DFT-PBEsol gives Cs₄HfZrIBr₁₁ in No. 8 a density ρ of 4.666 g/cm³, an average nearest-neighbour interatomic distance of 2.885 Å, a lattice parameter a of 13.33 Å, a b-axis length of 7.697 Å, a unit cell dimension c of 13.30 Å and an angle between the a and c axes of the conventional cell of 109.5 °.